| Compound | System | Method | Remark | Result |
|---|---|---|---|---|
| TiBr4 adsorbed on Al-terminated γ-TiAl(110) precovered with 7.3 Br per nm² | simulation cell of 1.37 nm² in the surface plane | rev-vdW-DF2 | the surface itself rearranges; an adsorbed state may be short-lived; the layer has a lower arrangement that the search missed; may include a further rebuilding of the surface | shortest Br–Al bond length between adsorbate and surface 2.83 angstrom; maximum Ti-Br bond length within the adsorbate 2.40 angstrom |
| HBr on hydroxylated α-Al2O3(1-102) (4.1 terminal OH, 4.1 bridging OH per nm²) | not dissociated, surface concentration 0.82E14 cm-2 | r2SCAN+rVV10 | at best metastable, as a reacted form is lower in r2SCAN+rVV10 | shortest bond from adsorbate Br to surface Al 2.83 angstrom; largest change in Br–H bond distance upon adsorption 0.013 angstrom |